Computed values

As vacancy close to the interface between Al<sub>2</sub>O<sub>3</sub> and the As-terminated GaAs(001) surface, 0.7 Å into the GaAs from interface 1, the upper As-terminated (001) face of GaAs against Al2O3, at a site bonded to 2 Al + 2 Ga; HISS (remark: one site in one model; shallow levels aren't counted; includes a wider rearrangement of the stack; the defect moves or rebonds away from this site); equilibrium charge state with E<sub>F</sub> = E<sub>VBM</sub> of GaAs: 1 e; q(E<sub>F</sub> = E<sub>CBM</sub>), GaAs: -1 e